DFT results

solid C15H30N3O6Sb (SMILES CCN(CC)C(=O)[O][Sb]([O]C(=O)N(CC)CC)[O]C(=O)N(CC)CC), crystal of discrete molecules packed in R-3, 2 f.u. in the primitive cell by r2SCAN-D4//rev-vdW-DF2 (remark: the same calculation in rev-vdW-DF2 missed its lab check on differences between like compounds) → ΔH_sub(298 K) 165.7 kJ/mol